Computed values

scalar-relativistic CCSD(T) gives a single gas-phase pair of neutral Li and Mn atoms (lowest electronic state found, classical scattering by the repulsive part of the potential, by centre-of-mass energy) (remark: not checked against measurements; less sure, as one determinant describes the pair poorly) a momentum-transfer cross section (at 100 eV) of 1.50 Å², a momentum-transfer cross section (at 300 eV) of 0.736 Å², a momentum-transfer cross section (at 1000 eV) of 0.297 Å² and a momentum-transfer cross section (at 3000 eV) of 0.111 Å². scalar-relativistic CCSD(T) gives an isolated pair of neutral Pd and Ba atoms (lowest electronic state found, classical scattering by the repulsive part of the potential, by centre-of-mass energy) (remark: not checked against measurements; less sure, as one determinant describes the pair poorly) a momentum-transfer cross section (at 1000 eV) of 2.04 Å². scalar-relativistic Hartree-Fock gives a single gas-phase pair of neutral Al and Sb atoms (lowest electronic state found, classical scattering by the repulsive part of the potential, by centre-of-mass energy) (remark: not checked against measurements; the basis may hold a barely bound electron too tightly) a momentum-transfer cross section (at 3000 eV) of 0.567 Å². scalar-relativistic CCSD(T) predicts that an isolated pair of neutral Si and Cu atoms (lowest electronic state found, classical scattering by the repulsive part of the potential, by centre-of-mass energy) (remark: not checked against measurements) has a momentum-transfer cross section (at 100 eV) of 2.85 Å², a momentum-transfer cross section (at 300 eV) of 1.75 Å², a momentum-transfer cross section (at 1000 eV) of 0.879 Å² and a momentum-transfer cross section (at 3000 eV) of 0.408 Å². scalar-relativistic MP2 gives a single gas-phase pair of neutral F and Ti atoms (lowest electronic state found, classical scattering by the repulsive part of the potential, by centre-of-mass energy) (remark: not checked against measurements) a momentum-transfer cross section (at 100 eV) of 2.16 Å², a momentum-transfer cross section (at 300 eV) of 1.25 Å², a momentum-transfer cross section (at 1000 eV) of 0.615 Å² and a momentum-transfer cross section (at 3000 eV) of 0.255 Å². scalar-relativistic LDA gives a single gas-phase pair of neutral Au and Hg atoms (lowest electronic state found, classical scattering by the repulsive part of the potential, by centre-of-mass energy) (remark: not checked against measurements) a momentum-transfer cross section (at 100 eV) of 6.07 Å², a momentum-transfer cross section (at 300 eV) of 4.04 Å², a momentum-transfer cross section (at 1000 eV) of 2.37 Å² and a momentum-transfer cross section (at 3000 eV) of 1.38 Å². scalar-relativistic CCSD(T) gives an isolated pair of neutral Na and Cu atoms (lowest electronic state found, classical scattering by the repulsive part of the potential, by centre-of-mass energy) (remark: not checked against measurements; less sure, as one determinant describes the pair poorly) a momentum-transfer cross section (at 100 eV) of 2.72 Å², a momentum-transfer cross section (at 300 eV) of 1.60 Å², a momentum-transfer cross section (at 1000 eV) of 0.751 Å² and a momentum-transfer cross section (at 3000 eV) of 0.345 Å². scalar-relativistic CCSD(T) gives a single gas-phase pair of neutral Ru and Hg atoms (lowest electronic state found, classical scattering by the repulsive part of the potential, by centre-of-mass energy) (remark: not checked against measurements) a momentum-transfer cross section (at 100 eV) of 5.52 Å². scalar-relativistic MP2 gives a single gas-phase pair of neutral Se and W atoms (lowest electronic state found, classical scattering by the repulsive part of the potential, by centre-of-mass energy) (remark: not checked against measurements; less sure, as one determinant describes the pair poorly) a momentum-transfer cross section (at 100 eV) of 4.75 Å², a momentum-transfer cross section (at 300 eV) of 3.05 Å² and a momentum-transfer cross section (at 1000 eV) of 1.72 Å². scalar-relativistic Hartree-Fock predicts that an isolated pair of neutral Be and O atoms (lowest electronic state found, classical scattering by the repulsive part of the potential, by centre-of-mass energy) (remark: not checked against measurements) has a momentum-transfer cross section (at 100 eV) of 1.10 Å², a momentum-transfer cross section (at 300 eV) of 0.463 Å², a momentum-transfer cross section (at 1000 eV) of 0.160 Å² and a momentum-transfer cross section (at 3000 eV) of 0.0495 Å². scalar-relativistic LDA gives a single gas-phase pair of neutral Kr and Ag atoms (lowest electronic state found, classical scattering by the repulsive part of the potential, by centre-of-mass energy) (remark: not checked against measurements) a momentum-transfer cross section (at 100 eV) of 4.70 Å², a momentum-transfer cross section (at 300 eV) of 3.02 Å², a momentum-transfer cross section (at 1000 eV) of 1.71 Å² and a momentum-transfer cross section (at 3000 eV) of 0.891 Å². scalar-relativistic CCSD(T) gives a single gas-phase pair of neutral Rb and Ag atoms (lowest electronic state found, classical scattering by the repulsive part of the potential, by centre-of-mass energy) (remark: not checked against measurements) a momentum-transfer cross section (at 100 eV) of 4.81 Å², a momentum-transfer cross section (at 300 eV) of 3.08 Å², a momentum-transfer cross section (at 1000 eV) of 1.75 Å² and a momentum-transfer cross section (at 3000 eV) of 0.912 Å². scalar-relativistic r2SCAN predicts that a single gas-phase pair of neutral Al and Y atoms (lowest electronic state found, classical scattering by the repulsive part of the potential, by centre-of-mass energy) (remark: not checked against measurements) has a momentum-transfer cross section (at 100 eV) of 3.89 Å², a momentum-transfer cross section (at 300 eV) of 2.16 Å², a momentum-transfer cross section (at 1000 eV) of 1.03 Å² and a momentum-transfer cross section (at 3000 eV) of 0.481 Å². scalar-relativistic CCSD(T) gives an isolated pair of neutral O and Kr atoms (lowest electronic state found, classical scattering by the repulsive part of the potential, by centre-of-mass energy) (remark: not checked against measurements) a momentum-transfer cross section (at 100 eV) of 2.59 Å², a momentum-transfer cross section (at 300 eV) of 1.57 Å², a momentum-transfer cross section (at 1000 eV) of 0.742 Å² and a momentum-transfer cross section (at 3000 eV) of 0.329 Å². scalar-relativistic CCSD(T) gives a single gas-phase pair of neutral B and Rb atoms (lowest electronic state found, classical scattering by the repulsive part of the potential, by centre-of-mass energy) (remark: not checked against measurements) a momentum-transfer cross section (at 100 eV) of 2.57 Å², a momentum-transfer cross section (at 300 eV) of 1.35 Å², a momentum-transfer cross section (at 1000 eV) of 0.583 Å² and a momentum-transfer cross section (at 3000 eV) of 0.236 Å². scalar-relativistic PBE0 predicts that a single gas-phase pair of neutral Sr and Pb atoms (lowest electronic state found, classical scattering by the repulsive part of the potential, by centre-of-mass energy) (remark: not checked against measurements) has a momentum-transfer cross section (at 100 eV) of 5.79 Å², a momentum-transfer cross section (at 300 eV) of 3.62 Å², a momentum-transfer cross section (at 1000 eV) of 2.04 Å² and a momentum-transfer cross section (at 3000 eV) of 1.12 Å². scalar-relativistic ωB97M-V gives a single gas-phase pair of neutral Ge and Nb atoms (lowest electronic state found, classical scattering by the repulsive part of the potential, by centre-of-mass energy) (remark: not checked against measurements) a momentum-transfer cross section (at 100 eV) of 4.37 Å², a momentum-transfer cross section (at 300 eV) of 2.70 Å², a momentum-transfer cross section (at 1000 eV) of 1.45 Å² and a momentum-transfer cross section (at 3000 eV) of 0.783 Å². scalar-relativistic r2SCAN predicts that a single gas-phase pair of neutral Ni and Te atoms (lowest electronic state found, classical scattering by the repulsive part of the potential, by centre-of-mass energy) (remark: not checked against measurements) has a momentum-transfer cross section (at 100 eV) of 4.31 Å², a momentum-transfer cross section (at 300 eV) of 2.79 Å², a momentum-transfer cross section (at 1000 eV) of 1.53 Å² and a momentum-transfer cross section (at 3000 eV) of 0.811 Å². scalar-relativistic ωB97M-V gives a single gas-phase pair of neutral C and P atoms (lowest electronic state found, classical scattering by the repulsive part of the potential, by centre-of-mass energy) (remark: not checked against measurements) a momentum-transfer cross section (at 100 eV) of 1.92 Å², a momentum-transfer cross section (at 300 eV) of 0.952 Å², a momentum-transfer cross section (at 1000 eV) of 0.391 Å² and a momentum-transfer cross section (at 3000 eV) of 0.145 Å². scalar-relativistic CCSD(T) gives an isolated pair of neutral Sc and Pd atoms (lowest electronic state found, classical scattering by the repulsive part of the potential, by centre-of-mass energy) (remark: not checked against measurements) a momentum-transfer cross section (at 100 eV) of 3.82 Å², a momentum-transfer cross section (at 300 eV) of 2.42 Å², a momentum-transfer cross section (at 1000 eV) of 1.36 Å² and a momentum-transfer cross section (at 3000 eV) of 0.689 Å². scalar-relativistic CCSD(T) predicts that a single gas-phase pair of neutral Cr and Nb atoms (lowest electronic state found, classical scattering by the repulsive part of the potential, by centre-of-mass energy) (remark: not checked against measurements; less sure, as one determinant describes the pair poorly) has a momentum-transfer cross section (at 100 eV) of 3.52 Å², a momentum-transfer cross section (at 300 eV) of 2.33 Å², a momentum-transfer cross section (at 1000 eV) of 1.34 Å² and a momentum-transfer cross section (at 3000 eV) of 0.684 Å². scalar-relativistic LDA gives a single gas-phase pair of neutral B and Mn atoms (lowest electronic state found, classical scattering by the repulsive part of the potential, by centre-of-mass energy) (remark: not checked against measurements) a momentum-transfer cross section (at 100 eV) of 1.73 Å², a momentum-transfer cross section (at 300 eV) of 0.982 Å², a momentum-transfer cross section (at 1000 eV) of 0.426 Å² and a momentum-transfer cross section (at 3000 eV) of 0.171 Å². scalar-relativistic LDA predicts that a single gas-phase pair of neutral Ne and Cr atoms (lowest electronic state found, classical scattering by the repulsive part of the potential, by centre-of-mass energy) (remark: not checked against measurements) has a momentum-transfer cross section (at 100 eV) of 2.53 Å², a momentum-transfer cross section (at 300 eV) of 1.35 Å², a momentum-transfer cross section (at 1000 eV) of 0.651 Å² and a momentum-transfer cross section (at 3000 eV) of 0.289 Å². scalar-relativistic MP2 gives a single gas-phase pair of neutral Nb and Au atoms (lowest electronic state found, classical scattering by the repulsive part of the potential, by centre-of-mass energy) (remark: not checked against measurements) a momentum-transfer cross section (at 100 eV) of 5.13 Å² and a momentum-transfer cross section (at 300 eV) of 3.41 Å². scalar-relativistic Hartree-Fock gives a single gas-phase pair of neutral Cd and Te atoms (lowest electronic state found, classical scattering by the repulsive part of the potential, by centre-of-mass energy) (remark: not checked against measurements) a momentum-transfer cross section (at 100 eV) of 5.50 Å², a momentum-transfer cross section (at 300 eV) of 3.62 Å², a momentum-transfer cross section (at 1000 eV) of 2.06 Å² and a momentum-transfer cross section (at 3000 eV) of 1.11 Å². scalar-relativistic LDA gives a single gas-phase pair of neutral Ni and Lu atoms (lowest electronic state found, classical scattering by the repulsive part of the potential, by centre-of-mass energy) (remark: not checked against measurements) a momentum-transfer cross section (at 100 eV) of 3.87 Å², a momentum-transfer cross section (at 300 eV) of 2.57 Å², a momentum-transfer cross section (at 1000 eV) of 1.53 Å² and a momentum-transfer cross section (at 3000 eV) of 0.857 Å². scalar-relativistic r2SCAN gives a single gas-phase pair of neutral H and N atoms (lowest electronic state found, classical scattering by the repulsive part of the potential, by centre-of-mass energy) (remark: not checked against measurements) a momentum-transfer cross section (at 100 eV) of 0.379 Å², a momentum-transfer cross section (at 300 eV) of 0.142 Å² and a momentum-transfer cross section (at 1000 eV) of 0.0333 Å². scalar-relativistic LDA predicts that a single gas-phase pair of neutral Xe and Os atoms (lowest electronic state found, classical scattering by the repulsive part of the potential, by centre-of-mass energy) (remark: not checked against measurements) has a momentum-transfer cross section (at 100 eV) of 5.75 Å², a momentum-transfer cross section (at 300 eV) of 3.79 Å², a momentum-transfer cross section (at 1000 eV) of 2.19 Å² and a momentum-transfer cross section (at 3000 eV) of 1.24 Å². scalar-relativistic ωB97M-V predicts that a single gas-phase pair of neutral Ba and Ir atoms (lowest electronic state found, classical scattering by the repulsive part of the potential, by centre-of-mass energy) (remark: not checked against measurements) has a momentum-transfer cross section (at 100 eV) of 5.54 Å², a momentum-transfer cross section (at 300 eV) of 3.79 Å², a momentum-transfer cross section (at 1000 eV) of 2.25 Å² and a momentum-transfer cross section (at 3000 eV) of 1.27 Å². scalar-relativistic Hartree-Fock predicts that a single gas-phase pair of neutral B and S atoms (lowest electronic state found, classical scattering by the repulsive part of the potential, by centre-of-mass energy) (remark: not checked against measurements) has a momentum-transfer cross section (at 100 eV) of 1.91 Å², a momentum-transfer cross section (at 300 eV) of 0.916 Å², a momentum-transfer cross section (at 1000 eV) of 0.366 Å² and a momentum-transfer cross section (at 3000 eV) of 0.130 Å². scalar-relativistic Hartree-Fock predicts that a single gas-phase pair of neutral Ga and Lu atoms (lowest electronic state found, classical scattering by the repulsive part of the potential, by centre-of-mass energy) (remark: not checked against measurements) has a momentum-transfer cross section (at 100 eV) of 4.55 Å², a momentum-transfer cross section (at 300 eV) of 2.84 Å², a momentum-transfer cross section (at 1000 eV) of 1.61 Å² and a momentum-transfer cross section (at 3000 eV) of 0.905 Å². scalar-relativistic LDA gives an isolated pair of neutral H and Ti atoms (lowest electronic state found, classical scattering by the repulsive part of the potential, by centre-of-mass energy) (remark: not checked against measurements) a momentum-transfer cross section (at 100 eV) of 0.791 Å², a momentum-transfer cross section (at 300 eV) of 0.353 Å², a momentum-transfer cross section (at 1000 eV) of 0.110 Å² and a momentum-transfer cross section (at 3000 eV) of 0.0295 Å².